1. hexagonal perovskite Ba$_{5}$Nb$_{4}$O$_{15}$(01-11) surface, terminated by BaO over Ba, from the bulk band edges: HSE06 electron affinity (EA) 0.88 eV